Calculated properties

At the r2SCAN+rVV10 level, non-crystalline AlGeBOx (Al:Ge:B = 77:13:10) (remark: a learned potential made the glass; this method failed its lab check; its conductivities tend to be low) shows a Allen-Feldman thermal conductivity (100 K) of 0.504 W/(m K), a Allen-Feldman thermal conductivity (150 K) of 0.788 W/(m K), a Allen-Feldman thermal conductivity (200 K) of 1.01 W/(m K), a Allen-Feldman thermal conductivity (250 K) of 1.17 W/(m K), a Allen-Feldman thermal conductivity (400 K) of 1.44 W/(m K) and a Allen-Feldman thermal conductivity (500 K) of 1.53 W/(m K). According to r2SCAN+rVV10, non-crystalline Si-Al-O-N (cation ratio Si:Al = 70:30, N/(N+O) = 0.35) (remark: a learned potential made the glass; this method failed its lab check; its conductivities tend to be low) has a Allen-Feldman thermal conductivity (100 K) of 0.469 W/(m K), a Allen-Feldman thermal conductivity (150 K) of 0.717 W/(m K), a Allen-Feldman thermal conductivity (200 K) of 0.902 W/(m K), a Allen-Feldman thermal conductivity (250 K) of 1.04 W/(m K), a Allen-Feldman thermal conductivity (400 K) of 1.28 W/(m K) and a Allen-Feldman thermal conductivity (500 K) of 1.37 W/(m K). At the r2SCAN+rVV10 level, non-crystalline AlTaHfSiOx (Al:Ta:Hf:Si = 29:27:25:19) (remark: a learned potential made the glass; this method failed its lab check; its conductivities tend to be low) shows a Allen-Feldman thermal conductivity (600 K) of 0.850 W/(m K). According to r2SCAN+rVV10, non-crystalline HfAlTiOx (Hf:Al:Ti = 52:35:13) (remark: a learned potential made the glass; this method failed its lab check; its conductivities tend to be low) has a Allen-Feldman thermal conductivity (600 K) of 1.14 W/(m K). At the r2SCAN+rVV10 level, non-crystalline BiTaHfOx (Bi:Ta:Hf = 39:33:28) (remark: a learned potential made the glass; this method failed its lab check; its conductivities tend to be low) shows a Allen-Feldman thermal conductivity (100 K) of 0.328 W/(m K), a Allen-Feldman thermal conductivity (150 K) of 0.444 W/(m K), a Allen-Feldman thermal conductivity (200 K) of 0.534 W/(m K), a Allen-Feldman thermal conductivity (250 K) of 0.601 W/(m K), a Allen-Feldman thermal conductivity (400 K) of 0.709 W/(m K) and a Allen-Feldman thermal conductivity (500 K) of 0.742 W/(m K). At the r2SCAN+rVV10 level, amorphous Si85Ca15 oxide (remark: a learned potential made the glass; this method failed its lab check; its conductivities tend to be low) shows a Allen-Feldman thermal conductivity (100 K) of 0.456 W/(m K), a Allen-Feldman thermal conductivity (150 K) of 0.626 W/(m K), a Allen-Feldman thermal conductivity (200 K) of 0.743 W/(m K), a Allen-Feldman thermal conductivity (250 K) of 0.827 W/(m K), a Allen-Feldman thermal conductivity (400 K) of 0.977 W/(m K) and a Allen-Feldman thermal conductivity (500 K) of 1.03 W/(m K). According to r2SCAN+rVV10, non-crystalline Sb–Te–Se (13 at.% Sb, 39 at.% Te and 48 at.% Se) (remark: a learned potential made the glass; this method failed its lab check; its conductivities tend to be low) has a Allen-Feldman thermal conductivity (100 K) of 0.141 W/(m K), a Allen-Feldman thermal conductivity (150 K) of 0.147 W/(m K), a Allen-Feldman thermal conductivity (200 K) of 0.149 W/(m K), a Allen-Feldman thermal conductivity (250 K) of 0.150 W/(m K), a Allen-Feldman thermal conductivity (400 K) of 0.151 W/(m K) and a Allen-Feldman thermal conductivity (500 K) of 0.152 W/(m K). According to r2SCAN+rVV10, amorphous Si50La25Zr25 oxide (remark: a learned potential made the glass; this method failed its lab check; its conductivities tend to be low) has a Allen-Feldman thermal conductivity (600 K) of 0.821 W/(m K). According to r2SCAN+rVV10, non-crystalline SiCN (atomic ratio Si:C:N = 45:25:30, mass density 2.381 g cm⁻³) (remark: a learned potential made the glass; this method failed its lab check; its conductivities tend to be low) has a Allen-Feldman thermal conductivity (100 K) of 0.442 W/(m K), a Allen-Feldman thermal conductivity (150 K) of 0.696 W/(m K), a Allen-Feldman thermal conductivity (200 K) of 0.882 W/(m K), a Allen-Feldman thermal conductivity (250 K) of 1.01 W/(m K), a Allen-Feldman thermal conductivity (400 K) of 1.23 W/(m K) and a Allen-Feldman thermal conductivity (500 K) of 1.30 W/(m K). According to r2SCAN+rVV10, non-crystalline zirconium titanium oxide (Ti/(Zr+Ti) = 0.3) (remark: a learned potential made the glass; this method failed its lab check; its conductivities tend to be low) has a Allen-Feldman thermal conductivity (600 K) of 1.29 W/(m K). According to r2SCAN+rVV10, amorphous Ta52Al48 oxide (remark: a learned potential made the glass; this method failed its lab check; its conductivities tend to be low) has a Allen-Feldman thermal conductivity (600 K) of 0.933 W/(m K). According to r2SCAN+rVV10, non-crystalline B0.705N0.295:H (22 at.% H, mass density 2.413 g cm⁻³) (remark: a learned potential made the glass; this method failed its lab check; its conductivities tend to be low) has a Allen-Feldman thermal conductivity (600 K) of 2.28 W/(m K). At the r2SCAN+rVV10 level, amorphous Si49C23N19H9 at 2.643 g/cm³ (remark: a learned potential made the glass; this method failed its lab check; its conductivities tend to be low) shows a Allen-Feldman thermal conductivity (600 K) of 1.32 W/(m K). According to r2SCAN+rVV10, non-crystalline In–Ge–Te (20 at.% In, 17 at.% Ge and 63 at.% Te) (remark: a learned potential made the glass; this method failed its lab check; its conductivities tend to be low) has a Allen-Feldman thermal conductivity (100 K) of 0.129 W/(m K), a Allen-Feldman thermal conductivity (150 K) of 0.134 W/(m K), a Allen-Feldman thermal conductivity (200 K) of 0.136 W/(m K), a Allen-Feldman thermal conductivity (250 K) of 0.137 W/(m K), a Allen-Feldman thermal conductivity (400 K) of 0.138 W/(m K) and a Allen-Feldman thermal conductivity (500 K) of 0.138 W/(m K). According to r2SCAN+rVV10, amorphous B49C24H17N10 at 2.634 g/cm³ (remark: a learned potential made the glass; the glass is under strong stress; this method failed its lab check; its conductivities tend to be low) has a Allen-Feldman thermal conductivity (100 K) of 0.463 W/(m K), a Allen-Feldman thermal conductivity (150 K) of 0.849 W/(m K), a Allen-Feldman thermal conductivity (200 K) of 1.21 W/(m K), a Allen-Feldman thermal conductivity (250 K) of 1.52 W/(m K), a Allen-Feldman thermal conductivity (400 K) of 2.13 W/(m K) and a Allen-Feldman thermal conductivity (500 K) of 2.35 W/(m K). At the r2SCAN+rVV10 level, non-crystalline Si0.938C0.062:H (20 at.% H, mass density 2.280 g cm⁻³) (remark: a learned potential made the glass; the alloy has partly unmixed; this method failed its lab check; its conductivities tend to be low) shows a Allen-Feldman thermal conductivity (100 K) of 0.385 W/(m K), a Allen-Feldman thermal conductivity (150 K) of 0.499 W/(m K), a Allen-Feldman thermal conductivity (200 K) of 0.566 W/(m K), a Allen-Feldman thermal conductivity (250 K) of 0.606 W/(m K), a Allen-Feldman thermal conductivity (400 K) of 0.659 W/(m K) and a Allen-Feldman thermal conductivity (500 K) of 0.673 W/(m K). At the r2SCAN+rVV10 level, non-crystalline GePbOx (Ge:Pb = 50:50) (remark: a learned potential made the glass; this method failed its lab check; its conductivities tend to be low) shows a Allen-Feldman thermal conductivity (100 K) of 0.248 W/(m K), a Allen-Feldman thermal conductivity (150 K) of 0.310 W/(m K), a Allen-Feldman thermal conductivity (200 K) of 0.350 W/(m K), a Allen-Feldman thermal conductivity (250 K) of 0.378 W/(m K), a Allen-Feldman thermal conductivity (400 K) of 0.422 W/(m K) and a Allen-Feldman thermal conductivity (500 K) of 0.436 W/(m K). At the r2SCAN+rVV10 level, non-crystalline P–Se–S (10 at.% P, 77 at.% Se and 13 at.% S) (remark: a learned potential made the glass; this method failed its lab check; its conductivities tend to be low) shows a Allen-Feldman thermal conductivity (100 K) of 0.116 W/(m K), a Allen-Feldman thermal conductivity (150 K) of 0.121 W/(m K), a Allen-Feldman thermal conductivity (200 K) of 0.123 W/(m K), a Allen-Feldman thermal conductivity (250 K) of 0.124 W/(m K), a Allen-Feldman thermal conductivity (400 K) of 0.125 W/(m K) and a Allen-Feldman thermal conductivity (500 K) of 0.126 W/(m K). According to r2SCAN+rVV10, non-crystalline Si-Mg-O-N (cation ratio Si:Mg = 92:8, N/(N+O) = 0.17) (remark: a learned potential made the glass; this method failed its lab check; its conductivities tend to be low) has a Allen-Feldman thermal conductivity (100 K) of 0.439 W/(m K), a Allen-Feldman thermal conductivity (150 K) of 0.640 W/(m K), a Allen-Feldman thermal conductivity (200 K) of 0.784 W/(m K), a Allen-Feldman thermal conductivity (250 K) of 0.891 W/(m K), a Allen-Feldman thermal conductivity (400 K) of 1.08 W/(m K) and a Allen-Feldman thermal conductivity (500 K) of 1.15 W/(m K). According to r2SCAN+rVV10, non-crystalline SiMgAlOx (Si:Mg:Al = 79:13:8) (remark: a learned potential made the glass; this method failed its lab check; its conductivities tend to be low) has a Allen-Feldman thermal conductivity (100 K) of 0.480 W/(m K), a Allen-Feldman thermal conductivity (150 K) of 0.679 W/(m K), a Allen-Feldman thermal conductivity (200 K) of 0.818 W/(m K), a Allen-Feldman thermal conductivity (250 K) of 0.917 W/(m K), a Allen-Feldman thermal conductivity (400 K) of 1.09 W/(m K) and a Allen-Feldman thermal conductivity (500 K) of 1.16 W/(m K). According to r2SCAN+rVV10, amorphous Hf82Sc18 oxide (remark: a learned potential made the glass; this method failed its lab check; its conductivities tend to be low) has a Allen-Feldman thermal conductivity (100 K) of 0.409 W/(m K), a Allen-Feldman thermal conductivity (150 K) of 0.568 W/(m K), a Allen-Feldman thermal conductivity (200 K) of 0.689 W/(m K), a Allen-Feldman thermal conductivity (250 K) of 0.777 W/(m K), a Allen-Feldman thermal conductivity (400 K) of 0.919 W/(m K) and a Allen-Feldman thermal conductivity (500 K) of 0.963 W/(m K). At the r2SCAN+rVV10 level, non-crystalline PbNbZrBiOx (Pb:Nb:Zr:Bi = 45:27:20:8) (remark: a learned potential made the glass; the cells have voids; this method failed its lab check; its conductivities tend to be low) shows a Allen-Feldman thermal conductivity (600 K) of 0.563 W/(m K). At the r2SCAN+rVV10 level, non-crystalline Ge–S (22 at.% Ge and 78 at.% S) (remark: a learned potential made the glass; this method failed its lab check; its conductivities tend to be low) shows a Allen-Feldman thermal conductivity (600 K) of 0.172 W/(m K). At the r2SCAN+rVV10 level, non-crystalline C:H (5 at.% H, mass density 3.186 g cm⁻³) (remark: a learned potential made the glass; the glass is under strong stress; this method failed its lab check; its conductivities tend to be low) shows a Allen-Feldman thermal conductivity (600 K) of 3.79 W/(m K).